Simulation summary

Formula & Space group & Case & Functional & Bulk elastic modulus [GPa] \\
\hline
RuRhAl$_{2}$ & Fm$\bar{3}$m, #225 & - & PET-MAD-S 1.6 (machine-learned potential) & 195 \\
TiRu & Pm$\bar{3}$m, #221 & in the HfRu lattice & r²SCAN & 113 \\